{"formula": "orthorhombic NbLa3O7", "sg": "Cmcm", "case": "+1.2% shear, axes [001] and [100]", "xc": "PBEsol", "energy difference ΔE with respect to the unstrained lattice [meV atom⁻¹]": 0.607, "shear stress [GPa]": 1.099}
{"formula": "trigonal AlGa3Se2S2", "sg": "P3m1", "xc": "LDA", "me* [m_0]": 0.51}
{"formula": "tetragonal Mn2P", "sg": "I4/mcm", "xc": "SCAN+rVV10", "E_f [eV atom⁻¹]": -0.07}
{"formula": "cubic Ga3AlAu4Zr4", "sg": "P-43m", "case": "uniaxial strain ∥ [001]: +2%", "xc": "r2SCANh", "theoretical VBM–CBM gap [eV]": 1.12}
{"formula": "tetragonal CdPb4Te5", "sg": "I4/mmm", "case": "-1% equibiaxial strain in (001)", "xc": "GFN1-xTB (tight binding)", "energy difference ΔE with respect to the unstrained lattice [meV atom⁻¹]": 4.969, "direction-averaged in-plane stress σip (positive for tension) [GPa]": -2.751}
{"formula": "AlB2-type HfB2", "xc": "PBEsol", "remark": "doubtful: two programs disagree under PBEsol", "optical extinction coefficient at a wavelength of 589 nm": 3.055, "optical constant n at 193 nm": 2.079, "optical extinction coefficient at a wavelength of 193 nm": 1.858}
{"formula": "CS2", "sg": "Pnma", "xc": "LDA", "softest optical mode frequency at q = 0 (negative if unstable) [cm^-1]": 20.49}
{"formula": "MnFe15", "sg": "Pm-3m", "xc": "vdW-DF2", "total magnetic moment per atom [μB per atom]": 2.08}
{"formula": "orthorhombic ZrLi2Rb2S4", "sg": "C222", "xc": "PET-MAD-S 1.6+D3(BJ) (machine-learned potential)", "remark": "without LO-TO splitting", "highest Γ-point phonon frequency [cm^-1]": 464}
{"formula": "rhombohedral AlB4Sb3As2", "sg": "R3m", "xc": "PET-MAD-S 1.6 (machine-learned potential)", "volume [Å^3/atom]": 18.0}
{"formula": "rhombohedral Mg3S2Se", "sg": "R3m", "xc": "PBEsol", "Debye temperature from elastic constants [K]": 299.8}
{"formula": "monoclinic C6H6BFO2", "sg": "P21/c", "case": "under biaxial strain of +2% in the (010) plane, other dimensions fixed", "xc": "r2SCAN", "remark": "doubtful", "hole effective mass (harmonic mean over directions) [m_0]": 3.966}
{"formula": "triclinic C8H26Al2N4", "sg": "P-1", "xc": "rVV10", "remark": "doubtful: the cell isn't fully relaxed", "me* [m_0]": 1.15}
{"formula": "monoclinic ordered Ge0.875Si0.125", "sg": "Cm", "case": "uniaxial strain ∥ [100]: +0.75%", "xc": "r2SCAN", "d_max from Si to its first coordination shell [angstrom]": 2.420, "average strain perpendicular to the loading direction [%]": -0.119}
{"formula": "orthorhombic Cu3Ag5", "sg": "Amm2", "xc": "PET-OMat-S (machine-learned potential)", "volume [Å^3/atom]": 15.6}
{"formula": "Al3BAs3Sb", "sg": "Amm2", "case": "-1% uniaxial strain along [001]", "xc": "HSE06", "theoretical minimum direct band gap [eV]": 1.424, "energy difference ΔE with respect to the unstrained lattice [meV atom⁻¹]": 0.667, "uniaxial stress (tension positive) [GPa]": -0.966}